[HSE06] beta-silicon nitride, Ti at an interstitial site, charge +1, spin 3/2, about S6 symmetry, nucleus: N with 3 Si at 1.73 to 1.74 Å, 3.28 Å from the atom with the most spin, mean of 6 alike: a_iso(¹⁴N) = 1.73 MHz, ¹⁴N anisotropic hyperfine constant b (A∥ = a + 2b) = 0.33 MHz, quadrupolar coupling constant C_Q for nitrogen-14 = -2.32 MHz, η = 0.11, spin density integrated over the atom's Voronoi cell = 0.027 electrons, s-orbital spin population in the atom's PAW sphere = 0.002 electrons
[r²SCAN on HSE06 geometries] MgO (Fm-3m), N on O's site, charge +2, spin 1/2, about C2v symmetry, nucleus: N with 1 O at 1.46 Å and 4 Mg at 1.98 to 2.33 Å, part of the defect and with the most spin (remark: this charge is never the stable one; in a test radical the isotropic part was over 25% off the all-electron value): a_iso(¹⁴N) = 46.2 MHz, ¹⁴N anisotropic hyperfine constant b (A∥ = a + 2b) = 37.9 MHz
[DD-PBE0 on HSE06 geometries] hexagonal gallium(III) nitride, Mn substituting for Ga, charge +2, spin 1, about C3v symmetry, nucleus: N with 1 Mn at 1.81 Å and 3 Ga at 2.04 Å, 1.81 Å from the atom with the most spin, mean of 4 alike: a_iso(¹⁴N) = -2.53 MHz, ¹⁴N anisotropic hyperfine constant b (A∥ = a + 2b) = -2.07 MHz, quadrupolar coupling constant C_Q for nitrogen-14 = 1.17 MHz, spin density integrated over the atom's Voronoi cell = -0.045 electrons
[DD-PBE0 on HSE06 geometries] IGZO (P2/m), defect pair of N substituting for O and an In-site vacancy, Ga and Zn ordered in rows, charge 0, spin 1, on the In site with 6 O at a mean 2.19 Å and the O site with 1 Ga and 3 In at a mean 2.15 Å, about C1 symmetry, nucleus: N with 1 O at 1.23 Å, 1 Zn at 2.13 Å and 2 In at 2.36 to 2.45 Å, part of the defect and with the most spin: a_iso(¹⁴N) = 9.58 MHz, ¹⁴N anisotropic hyperfine constant b (A∥ = a + 2b) = -11.7 MHz, quadrupolar coupling constant C_Q for nitrogen-14 = 1.67 MHz, spin density integrated over the atom's Voronoi cell = 0.864 electrons